DFT results

Ca2Si3 (space group Cmcm), (111) surface by r2SCAN meta-GGA -> surface energy 0.6 J/m2
AsTeSe$_{3}$ (space group P2$_{1}$/m), (011) slab by r2SCAN+rVV10 (remark: perhaps lowered by a distortion) -> surface energy 0.1 J/m2
barium copper selenide (BaCu$_{3}$Se$_{3}$) (space group Pm-3n), (110) slab by r2SCAN meta-GGA -> surface energy 0.4 J/m2
strontium rhodium phosphide (Sr$_{2}$Rh$_{7}$P$_{6}$) (space group P-42$_{1}$m), (101) slab by r2SCAN meta-GGA -> surface energy 1.3 J/m2